Calculated properties

At the HSE06 hybrid DFT level, Cs2NaLi2Br5 in C2/m (remark: doubtful: the cell and its end members may not have kept one structure) shows a ΔH_mix relative to Cs2Li3Br5 (C2/m) and Cs2Na3Br5 (C2/m) of -20.45 meV/atom.